Computed values

* Au₃Ag₈ [#12]: r2SCAN meta-GGA energy of formation -0.06 eV per atom